Within HSE06, Sn3Ge4C [P3m1] (-1% [0001] uniaxial strain) is found to have a mean atomic volume of 23.8 Å3/atom.
CdAg6Al [P-6m2] was studied in MACE-MPA-0 (machine-learned potential), where its mean atomic volume equals 18.0 Å3/atom.
LaAuCdSb2 [P3m1] was studied in r2SCAN, where its mean atomic volume equals 29.9 Å3/atom.
Nb5Ru [P4/mmm] (-0.8% [100] uniaxial strain) was studied in r2SCAN, where its mean atomic volume equals 17.2 Å3/atom.
InGaSSe [R3m] (biaxially strained by -2% in the (0001) plane) was studied in r2SCAN+D3(BJ), where its mean atomic volume equals 24.5 Å3/atom.
Within LDA, ScSbSe3 [P21/m] is found to have a mean atomic volume of 25.0 Å3/atom.
Within r2SCAN, TaMo4W [Amm2] is found to have a mean atomic volume of 16.0 Å3/atom.
Rh2CoAl4 [R-3m] was studied in PBEsol, where its mean atomic volume equals 14.0 Å3/atom.
Al3NPAs [P3m1] (at 16 GPa) was studied in TPSS, where its mean atomic volume equals 15.5 Å3/atom.
Within LDA, CaRuZn [Imma] is found to have a mean atomic volume of 17.0 Å3/atom.
Mg4SSe3 [Pm-3m] (-0.8% [110] uniaxial strain) was studied in PET-OMAD-S (machine-learned potential), where its mean atomic volume equals 19.4 Å3/atom.
Pt3Ge [I4/mcm] was studied in r2SCAN+SOC, where its mean atomic volume equals 15.3 Å3/atom.